DFT results

clean monoclinic HfO2(001) slab, surface Hf atom (bonded to 5 O, and to Cl of the adsorbate; 0.6 Å below the adsorbate-free surface's top heavy atom) beside intact adsorbed HfCl4, θ = 0.95 nm⁻² by r2SCAN on r2SCAN+rVV10 geometries (remark: the surface is metastable, as it has a lower form; partly dissociated, with a bond stretched by over 18%; a bond of the surface opens) => ground-state Bader charge of Hf 2.60 e, final-state Bader charge of Hf, including the core-hole charge 2.73 e